We ran SevenNet-0 (machine-learned potential) on tetragonal Ba8SrCa3N4Bi4 (space group I4/mmm) and found that its v_t (polycrystal) is 1.887 km s⁻¹ and its elastic Debye temperature θ_D is 196.5 K. When monoclinic Na2Li2Ta3NbTe8 (space group Cm) is calculated with PET-MAD-S 1.6 (machine-learned potential), the v_t (polycrystal) is 2.085 km s⁻¹ and the elastic Debye temperature θ_D is 238.1 K. When orthorhombic CdIrAlSn (space group Cmc21) is calculated with PET-MAD-S 1.6 (machine-learned potential), the v_t (polycrystal) is 1.986 km s⁻¹ and the elastic Debye temperature θ_D is 249.4 K. When tetragonal LuScV2O8 (space group I-4) is calculated with PET-OMat-S (machine-learned potential), the v_t (polycrystal) is 2.953 km s⁻¹ and the elastic Debye temperature θ_D is 442.1 K.